Simulation summary

According to HSE06, orthorhombic La2TiO5 has an energy of formation of -3.54 eV per atom.
According to r2SCAN, Li3Cd in Pm-3m has an energy of formation of -0.15 eV per atom.